With HSE06 hybrid DFT, we obtain for a mercury dopant on a silicon site (Hg_{Si}) in β-silicon nitride (net spin 1 μB at charge -1 and 0 μB at charge -2) (remark: such values missed their lab check) an emission FWHM at 0 K for electron capture in charge state -1 of 0.52 eV and an emission bandwidth at 0 K for hole capture by a center of charge -2 of 0.49 eV. Calculations on an In atom (bonded to 4 O; to 5 O without the defect; 3.18 Å from the defect) at an O vacancy holding two H (charge +2; as one H on metal and a hydroxyl; the missing O was bonded to 1 In and 3 Ga; nearest metals Ga at 1.9 Å, Ga at 2.2 Å, Ga at 2.3 Å, In at 2.5 Å and Ga at 3.6 Å) in amorphous indium gallium oxide with an atomic In:Ga ratio of 1:5 with r2SCAN meta-GGA (remark: not checked against measurements; a learned potential made the glass; without the cell's charged background, about 0.2 eV higher per unit of positive charge; with the core hole its sign may differ) yield an initial-state chemical shift of the In 1s binding energy from its mean in the defect-free film of 0.67 eV and an initial-state indium 1s core-electron binding energy minus that of the same atom without the defect of 0.25 eV. With r²SCAN+rVV10, we obtain for MoF6 on clean Ru(0001) (coverage 0.99 per nm², intact) (remark: at best metastable, as a reacted form is lower in r2SCAN+rVV10) a d_min(Mo_ads-Ru_surf) of 2.47 Å, a d_min(F_ads-Ru_surf) of 2.12 Å and a largest Δr(Mo–F) upon adsorption of 0.267 Å. Calculations on the gas-phase reaction IrCp(chd) + NH3 → Ir(NH2)(chd) + CpH (chd: 1,3-cyclohexadiene) with CCSD(T)//PBE0-D3(BJ) (remark: not checked against measurements; the saddle lies below the separated products; the barrier from the reactants' complex may be much higher) yield a H_TS − ΣH(separated reactants) at 298 K, one step of 165.5 kJ/mol.